First-principles data

[r²SCAN+rVV10] Bi1 Hg1 Na1 (No. 62), (012) surface plane (remark: perhaps lowered by a distortion): surface energy = 0.39 J m⁻²
[r2SCAN] Fe3GaAl (R-3m), (0001) surface: surface energy = 1.57 J m⁻²
[r²SCAN+U] ZnMn2(PO4)2·H2O (No. 14), (100) surface plane: surface energy = 0.61 J m⁻²
[r2SCAN] RbK5Si6B18 (P-3m1), (0001) surface: surface energy = 0.55 J m⁻²
[r²SCAN+rVV10] Cs2KEuF6 (Fm-3m), (110) surface: surface energy = 0.36 J m⁻²
[r²SCAN+U] Mn4 O12 Tc3 Ti1 (No. 161), (0001) surface plane (remark: may be polar): surface energy = 1.56 J m⁻²
[r2SCAN] Ti6Ni5Ga (P-1), (1-22) surface: surface energy = 1.92 J m⁻²
[r2SCAN] LiLa2YHfTiO9 (P-1), (11-4) surface: surface energy = 1.17 J m⁻²